Computed values

Crystal & Space group & Case & Functional & Theoretical smallest direct gap [eV] \\
\hline
C4H9NO2Se & P-1, triclinic & - & DFT-LDA & 3.867 \\
HgB2C8N8 & P-3m1, trigonal & on the lattice of ZnB2C8N8 & DD-r²SCANH & 8.360 \\